[r2SCAN] Mo2S3Se, sheet: mean electron mass = 0.44 electron masses
[PBE] Zn₂SiGeP₄ in I4̄: mean electron mass = 0.45 electron masses
[PBE] TaAsO5 in P4/nmm: mean electron mass = 0.51 electron masses
[PBEsol] Ga₄Al₂P₅N in C2: mean electron mass = 0.17 electron masses
[PBE+D3(BJ)] Mo₃S₄SeTe in Cm, 2D slab, 3-layer stack (remark: doubtful): mean electron mass = 0.67 electron masses
[r2SCAN] Pb9Cd3SeS5Te6 in Cm (remark: doubtful): mean electron mass = 0.20 electron masses
[PBE+D3(BJ)] RbKSn2O3 in R-3m: mean electron mass = 0.29 electron masses
[PBEsol] Ba₄F₄I₃Cl in I4mm: mean electron mass = 0.49 electron masses
[PBE+D3] Cd₃HgSeS₃ in Pm: mean electron mass = 0.06 electron masses
[r²SCAN+SOC] Mg₂CdZn₂S₅ in R3m: mean electron mass = 0.23 electron masses
[rev-vdW-DF2] 2H-MoTe2 in P63/mmc, sheet, 1 layer: mean electron mass = 0.58 electron masses
[PBE+D3(BJ)] CdI2-type HfS₂, 2D slab, 1 monolayer: mean electron mass = 0.42 electron masses
[PBEsol+U] Hf₄TiSnSi₂O₁₆ in P4̄m2: mean electron mass = 0.70 electron masses
[PBE+D3(BJ)] In₄Te₂SeS in Pm, 2D slab, 2-layer stack: mean electron mass = 0.17 electron masses
[PBE+D3(BJ)] W₂MoS₃Se₃ in Cm (remark: doubtful): mean electron mass = 0.54 electron masses
[PBEsol] Al₂InGa₃As₆ in Cm: mean electron mass = 0.04 electron masses
[PBE+D3(BJ)] PbGeSi4N8 in Pm: mean electron mass = 0.60 electron masses
[PBE+D3(BJ)] AlInPSb in Cm: mean electron mass = 0.06 electron masses
[r²SCAN+rVV10] Li₂SeO₄ in P2₁/c: mean electron mass = 0.72 electron masses
[r²SCAN+rVV10] MoSeTe in P6₃mc, 2D slab, 1 monolayer: mean electron mass = 0.57 electron masses
[r2SCAN] KLiNb₂O₆ in C2: mean electron mass = 2.69 electron masses
[mBJ] ThS3 in P21/m: mean electron mass = 1.15 electron masses
[vdW-DF-cx] In2SeS in Cm: mean electron mass = 0.10 electron masses
[PBE] spinel ZnIn₂O₄: mean electron mass = 0.17 electron masses